DFT results

Compound, Symmetry, Method, States at the Fermi level [per eV per atom]
Zr₅NiSb₉, P4/n, r2SCAN, 0.39
Nb5Fe6Al, Immm, r2SCAN, 0.71
Ca₂MgIr₄Sn₃, P-4m2, r2SCAN, 0.41
Sc₅Mg₂Pt₂Ag, P4/mbm, r2SCAN, 0.59
CrFeNi, I4mm, r2SCAN, 0.39
Zr8Rh, I4/mmm, r2SCAN, 1.37
BaPd₆Ag₆, Immm, r2SCAN, 0.35
LaCuGeN, P4/nmm, r2SCAN, 0.21
La₂RhPtGe₄, Amm2, r2SCAN, 0.43
RhIrPt₆, C2/m, r2SCAN, 1.31
Ti₃Cu₄Si₆, I4/mmm, r2SCAN, 0.27
NiPd₄ZnGa₂, P4/mmm, r2SCAN, 0.42